* TiLaO<sub>2</sub>N (space group Ima2): HSE calculated VBM–CBM gap 2.26 eV
* Cs2AgBiBr6 (space group Fm-3m): an optimally tuned hybrid with spin-orbit coupling calculated VBM–CBM gap 2.62 eV; vs expt.: band gap 2.19 eV (elpasolite (double perovskite), powder, indirect)
* Cs2SrI4 (space group I4/mmm): HSE calculated VBM–CBM gap 4.73 eV
* PbTe<sub>2</sub>F<sub>10</sub> (space group P-4m2): r2SCAN+rVV10 calculated VBM–CBM gap 5.41 eV